Computed values

## Sc3Se2S2 (C2/m)
linear response in r2SCAN results
λ_ep: 0.29

## trigonal AgAl8 (P-3m1, #164), spin-orbit: if heavy
linear response in r2SCAN results
λ_ep: 0.33